DFT results

We ran r2SCAN ΔSCF on r2SCAN+rVV10 geometries on a surface Ti atom (bonded to 3 O, and to 2 F and Cl of the adsorbate; 1.2 Å above the adsorbate-free surface's top heavy atom) beside reacted ClF3 (split into Cl (on Ti), 2 × F (on Ti) and HF (with H from the slab, with no bond to the surface)) on TiN(111), with a full layer of O in the places of the next N, and H on one O in three (coverage 1.08 per nm²) (remark: its lab check passed, but had no case like this; an idealized termination; its calibration, in a metal, may not carry over; other products may be lower) and found that its Ti 2p3/2 core-level binding energy (CLBE, Fermi-level reference, aligned to one measured peak) is 456.76 eV.